Simulation summary

## anatase TiO2 with 1 Zn for Ti and 2 interstitial H in 16 formula units, lowest arrangement found, stress-free, space group P1, the ideal anatase cell's axes a ≤ b, single domain at 0 K and fixed strain
DFT (LDA) results
remark: the same calculation in r2SCAN+rVV10 missed its lab check
mean static permittivity: 40.5
static permittivity along a: 47.2
static permittivity along b: 49.7
static permittivity along c: 24.7

## polar orthorhombic (space group No. 29) HfO2 co-substituted with La (12.5% of cation sites) and Si (6.25% of cation sites) plus compensating O-site vacancies (3.12% of O sites), 0 GPa, Hf26La4Si2O62 quasirandom supercell, single configuration
DFT-r2SCAN results
mean static permittivity (at fixed strain): 24.2
static permittivity along the long axis a (at fixed strain): 22.0
static permittivity along b (at fixed strain): 25.9
static permittivity along the polar axis c (at fixed strain): 24.9

## tetragonal (P42/nmc) Hf0.5Zr0.5O2 with La on 3.12% of the cation sites and H on 1.56% of the anion sites, stress-free, one quasi-random Zr16Hf15LaO63H cell
DFT (LDA) results
remark: the same calculation in r2SCAN+rVV10 missed its lab check
mean static permittivity (at fixed strain): 54.5
lowest principal static permittivity (at fixed strain): 20.5
middle principal static permittivity (at fixed strain): 57.9
highest principal static permittivity (at fixed strain): 85.1

## perovskite PbTiO3:Zr (1 Zr_Ti per 8 f.u.), single-domain P4mm phase at 0 K, strain fixed at the stress-free geometry, pseudocubic a ≤ b ≤ c
r2SCAN+rVV10 with PBEsol's Born charges and ε∞ results
remark: this method missed its lab check; functionals give different forms of the perovskite cell; the cell is polar, so this may be a frozen ferroelectric's response
mean static permittivity: 89.3
static permittivity along a: 122
static permittivity along b: 122
static permittivity along c: 24.1

## monoclinic HfO2 (P21/c) with compensating vacancies on 3.12% of the O sites and 12.5 cat.% La successively filling adjacent cation planes perpendicular to the b axis of the polar phase, unstrained Hf28La4O62 supercell
DFT (LDA) results
mean static permittivity (at fixed strain): 19.2
lowest principal static permittivity (at fixed strain): 16.8
middle principal static permittivity (at fixed strain): 19.6
highest principal static permittivity (at fixed strain): 21.2

## polar orthorhombic (Pca21) Hf0.75Zr0.25O2 with Ti on 3.12% of the cation sites, 0 GPa, Hf23Zr8TiO64 quasirandom supercell, single configuration
DFT-r2SCAN results
mean static permittivity (at fixed strain): 24.0
static permittivity along the long axis a (at fixed strain): 20.8
static permittivity along b (at fixed strain): 26.3
static permittivity along the polar axis c (at fixed strain): 24.9

## Mg,Ta-codoped polar orthorhombic HfO2 (Pca2₁) with 3.12% Mg and 6.25% Ta on the cation sites, 0 GPa, Hf29Ta2MgO64 quasirandom supercell, single configuration
DFT-PBEsol results
mean static permittivity (at fixed strain): 22.8
static permittivity along the long axis a (at fixed strain): 20.4
static permittivity along b (at fixed strain): 25.3
static permittivity along the polar axis c (at fixed strain): 22.7

## perovskite CaTiO3:Pb (6 Pb_Ca per 8 f.u.), one quasi-random cell, stress-free, space group Pmm2, pseudocubic axes a ≤ b ≤ c, single domain at 0 K and fixed strain
DFT-PBEsol results
remark: the same calculation in r2SCAN+rVV10 missed its lab check; functionals give different forms of the perovskite cell; the cell is polar, so this may be a frozen ferroelectric's response; r2SCAN+rVV10 overestimates undoped CaTiO3's permittivity
mean static permittivity: 39.3
static permittivity along a: 49.1
static permittivity along b: 50.1
static permittivity along c: 18.7

## t-Hf0.5Zr0.5O2 (space group P42/nmc) with uncompensated vacancies on 3.12% of the O sublattice, Hf16Zr16O62 SQS supercell, one configuration, matched to the polar phase's (001) plane at -2% biaxial strain, own lowest-energy orientation
r2SCAN+rVV10 results
remark: this method missed its lab check
mean static permittivity (at fixed strain): 57.9
static permittivity normal to the film (at fixed strain, with its fourfold axis along the film's normal): 17.8
lowest principal static permittivity (at fixed strain): 17.8
middle principal static permittivity (at fixed strain): 68.8
highest principal static permittivity (at fixed strain): 87.2

## perovskite BaTiO3 with 1 Cd for Ba in 8 formula units, stress-free, space group Amm2, pseudocubic axes a ≤ b ≤ c, single domain at 0 K and fixed strain
DFT-PBEsol results
remark: the same calculation in r2SCAN+rVV10 missed its lab check; a very soft mode makes the permittivity uncertain along one axis; functionals disagree over twofold along one direction; functionals give different space groups; the cell is polar, so this may be a frozen ferroelectric's response
mean static permittivity: 660
static permittivity along a: 1900
static permittivity along b: 46.1
static permittivity along c: 46.1

## anatase-based superlattice with TiO2 and SnO2 layers parallel to the (100) plane, 2 and 1 cation planes in turn, stress-free, space group Imma, the ideal anatase cell's axes, single domain at 0 K and fixed strain
DFT-PBEsol results
remark: the same calculation in r2SCAN+rVV10 missed its lab check
mean static permittivity: 42.7
static permittivity normal to the layers: 40.6
static permittivity along a: 40.6
static permittivity along b: 66.6
static permittivity along c: 20.8

## m-Hf0.5Zr0.5O2 (space group P21/c) with substitutional Al at 6.25% of cation sites and H at 3.12% of anion sites, 0 GPa, Hf15Zr15Al2O62H2 quasirandom supercell, single configuration
DFT-HSE06 results
mean static permittivity (at fixed strain): 17.7
lowest principal static permittivity (at fixed strain): 15.1
middle principal static permittivity (at fixed strain): 18.1
highest principal static permittivity (at fixed strain): 20.0

## tetragonal (P42/nmc) phase of ZrO2 with cation-site Y on 3.12% of cation sites and anion-site H on 1.56% of anion sites, 0 GPa, Zr31YO63H quasirandom supercell, single configuration
DFT-r2SCAN results
remark: the same calculation in r2SCAN+rVV10 missed its lab check
mean static permittivity (at fixed strain): 55.6
lowest principal static permittivity (at fixed strain): 18.4
middle principal static permittivity (at fixed strain): 73.6
highest principal static permittivity (at fixed strain): 74.7

## perovskite CaTiO3 with 1 Zn for Ca in 8 formula units, stress-free, space group Pm, pseudocubic axes a ≤ b ≤ c, single domain at 0 K and fixed strain
DFT (LDA) results
remark: the same calculation in r2SCAN+rVV10 missed its lab check; the perovskite cell's tilts and polarity may come from its cation order; the cell is polar, so this may be a frozen ferroelectric's response; r2SCAN+rVV10 overestimates undoped CaTiO3's permittivity
mean static permittivity: 77.0
static permittivity along a: 103
static permittivity along b: 86.6
static permittivity along c: 41.3

## a (110) superlattice of rock-salt MgO and ZnO, 2 and 2 cation planes in turn, stress-free, space group Pmmn, pseudocubic axes a ≤ b, single domain at 0 K and fixed strain
DFT (LDA) results
remark: not checked against measurements; r2SCAN+rVV10 misses the rise in permittivity seen in real (Be,Mg)O films
mean static permittivity: 15.1
static permittivity normal to the layers: 13.8
static permittivity along a: 15.2
static permittivity along b: 15.2
static permittivity along c: 14.9

## t-phase Hf0.5Zr0.5O2 (space group P42/nmc) with 9.38 cation% La and 9.38 cation% P, 0 GPa, Hf13Zr13La3P3O64 quasirandom supercell, single configuration
DFT-r2SCAN results
remark: the same calculation in r2SCAN+rVV10 missed its lab check; the tetragonal cell is distorted, and is tetragonal only on average
mean static permittivity (at fixed strain): 32.6
lowest principal static permittivity (at fixed strain): 26.3
middle principal static permittivity (at fixed strain): 33.7
highest principal static permittivity (at fixed strain): 37.9